Simulation summary

* h-BN in P63/mmc, N on B's site next to O on N's site, at the measured lattice, charge -1: DFT-r2SCAN (remark: such values missed their lab check, which had only other elements) initial-state B 1s binding-energy shift from the perfect crystal (mean over 2 atoms 2.0 Å from the defect's centre) -0.34 eV, initial-state B 1s binding-energy shift from the perfect crystal (mean over 2 atoms 2.5 Å from the defect's centre) -1.04 eV, initial-state B 1s binding-energy shift from the perfect crystal (one atom 3.1 Å from the defect's centre) -1.30 eV, initial-state B 1s binding-energy shift from the perfect crystal (one atom 3.2 Å from the defect's centre) -1.30 eV, initial-state B 1s binding-energy shift from the perfect crystal (one atom 5.1 Å from the defect's centre) -0.82 eV